Within r²SCAN+rVV10, Ba3BiO3Cl3 in Pnma is found to have a shortest Bi–O distance of 2.06 Å, a shortest Ba–O distance of 2.55 Å and a shortest Ba–Cl distance of 3.13 Å.

K2LiNpSe4 in P2/m was studied in r²SCAN+rVV10, where its shortest Np–Se distance equals 2.65 Å, its shortest Li–Se distance equals 2.79 Å and its shortest K–Se distance equals 3.20 Å.

Ba2Sn8Bi in P-1 was studied in DFT (r2SCAN), where its Sn–Sn nearest-neighbor distance equals 3.00 Å, its shortest Sn–Bi distance equals 3.24 Å and its shortest Ba–Sn distance equals 3.58 Å.

Ir3InB in Pm-3m was studied in DFT (r2SCAN), where its shortest Ir–B distance equals 2.07 Å and its shortest Ir–In distance equals 2.93 Å.

Within r²SCAN+rVV10, Rb5CuP2 in R-3m is found to have a shortest Cu–P distance of 2.21 Å, a shortest Rb–Cu distance of 3.43 Å, a shortest Rb–P distance of 3.45 Å and a Rb–Rb nearest-neighbor distance of 3.59 Å.

Na3Mg2SbS6 in C2/m was studied in DFT (r2SCAN), where its shortest Sb–S distance equals 2.52 Å, its shortest Mg–S distance equals 2.62 Å and its shortest Na–S distance equals 2.84 Å.

Tl3Ca2PaSe6 in C2/m was studied in r²SCAN+rVV10, where its shortest Pa–Se distance equals 2.78 Å, its shortest Ca–Se distance equals 2.95 Å and its shortest Tl–Se distance equals 3.25 Å.

thallium difluorophosphate (TlPO2F2) in Cmcm was studied in r²SCAN+rVV10, where its shortest P–O distance equals 1.48 Å, its shortest P–F distance equals 1.57 Å and its shortest Tl–O distance equals 2.87 Å.

Within r²SCAN+rVV10, Ac6AsP5 in C2/m is found to have a shortest Ac–P distance of 3.13 Å and a shortest Ac–As distance of 3.18 Å.

Within DFT (r2SCAN), LiPd3Al in Cmcm is found to have a shortest Li–Pd distance of 2.52 Å and a shortest Pd–Al distance of 2.53 Å.

Ti5FeSb2 in I4/mcm was studied in DFT (r2SCAN), where its Fe–Fe nearest-neighbor distance equals 2.55 Å, its Ti–Ti nearest-neighbor distance equals 2.55 Å, its shortest Ti–Fe distance equals 2.62 Å and its shortest Ti–Sb distance equals 2.73 Å.

Within DFT (r2SCAN), Sc6Zn3Al in P2_1/m is found to have a shortest Sc–Zn distance of 2.76 Å, a shortest Sc–Al distance of 2.82 Å and a Sc–Sc nearest-neighbor distance of 2.96 Å.

Within r²SCAN+U, CuMnNp2O8 in P-1 is found to have a shortest Mn–O distance of 1.88 Å, a shortest Cu–O distance of 1.90 Å and a shortest Np–O distance of 1.94 Å.

Within DFT (r2SCAN), La3Al2Si2 in Immm is found to have a shortest Al–Si distance of 2.50 Å, a shortest La–Si distance of 3.21 Å and a shortest La–Al distance of 3.25 Å.

Ba6CuIn2N in C2/m was studied in DFT (r2SCAN), where its shortest Ba–N distance equals 2.73 Å, its shortest Ba–Cu distance equals 3.17 Å and its shortest Ba–In distance equals 3.56 Å.

Y2Pt9Sb in P4/mmm was studied in DFT (r2SCAN), where its Pt–Pt nearest-neighbor distance equals 2.84 Å, its shortest Pt–Sb distance equals 2.84 Å and its shortest Y–Pt distance equals 2.88 Å.

CaAg3O(PO4)3 in P2_1/m was studied in DFT (r2SCAN), where its shortest P–O distance equals 1.49 Å, its shortest Ag–O distance equals 1.99 Å and its shortest Ca–O distance equals 2.25 Å.

Sc5HfIr6 in Immm was studied in DFT (r2SCAN), where its shortest Hf–Ir distance equals 2.77 Å and its shortest Sc–Ir distance equals 2.78 Å.

BiVS2 in P-1 was studied in DFT (r2SCAN), where its shortest V–S distance equals 2.39 Å and its shortest Bi–S distance equals 2.77 Å.

Within r²SCAN+rVV10, C26H24CoN10O4S4 in P-1 is found to have a shortest O–H distance of 0.97 Å, a shortest C–H distance of 1.08 Å, a shortest C–N distance of 1.18 Å, a C–C nearest-neighbor distance of 1.38 Å, a shortest C–S distance of 1.63 Å and a shortest Co–N distance of 2.03 Å.

Within r²SCAN+rVV10, Bi2MgS4 in R-3m is found to have a shortest Mg–S distance of 2.66 Å and a shortest Bi–S distance of 2.70 Å.

Na5CoF8 in Cmmm was studied in r²SCAN+U, where its shortest Co–F distance equals 1.90 Å and its shortest Na–F distance equals 2.19 Å.

Within DFT (r2SCAN), ScPd7Au4 in P-1 is found to have a shortest Sc–Pd distance of 2.76 Å, a Pd–Pd nearest-neighbor distance of 2.78 Å and a shortest Pd–Au distance of 2.79 Å.

Within DFT (r2SCAN), YFe5 in F-43m is found to have a Fe–Fe nearest-neighbor distance of 2.48 Å and a shortest Y–Fe distance of 2.91 Å.

Within DFT (r2SCAN), Mg8InGa2 in C2/m is found to have a shortest Mg–Ga distance of 2.75 Å and a shortest Mg–In distance of 2.98 Å.

Within r²SCAN+U, Fr2CrCl5·4H2O in C2/c is found to have a shortest O–H distance of 0.98 Å, a shortest Cr–O distance of 2.00 Å, a shortest H–Cl distance of 2.06 Å, a shortest Cr–Cl distance of 2.31 Å and a shortest Fr–Cl distance of 3.57 Å.

Y2Cu3AuGa4 in P-4m2 was studied in DFT (r2SCAN), where its shortest Cu–Ga distance equals 2.34 Å, its shortest Au–Ga distance equals 2.53 Å and its shortest Y–Ga distance equals 3.14 Å.

Within r²SCAN+U, SrMnSi4O10 in P4/ncc is found to have a shortest Si–O distance of 1.59 Å, a shortest Mn–O distance of 2.06 Å and a shortest Sr–O distance of 2.51 Å.

Pd3Zn in P6_3/mmc was studied in DFT (r2SCAN), where its Pd–Pd nearest-neighbor distance equals 2.72 Å and its shortest Pd–Zn distance equals 2.73 Å.

La2Ir2In in Immm was studied in DFT (r2SCAN), where its Ir–Ir nearest-neighbor distance equals 2.69 Å, its shortest Ir–In distance equals 2.79 Å and its shortest La–Ir distance equals 3.11 Å.

Ba2CmIrO6 in Fm-3m was studied in DFT (r2SCAN), where its shortest Ir–O distance equals 1.97 Å, its dNN(Cm–O) equals 2.26 Å and its shortest Ba–O distance equals 2.99 Å.

ZnSc2Te4 in Fd-3m was studied in r²SCAN+rVV10, where its shortest Zn–Te distance equals 2.64 Å and its shortest Sc–Te distance equals 2.91 Å.